Calculated properties

HSE12 run on C15 Co2Nb finished: lowest optical phonon at the zone centre (negative if imaginary) = -54.49 cm⁻¹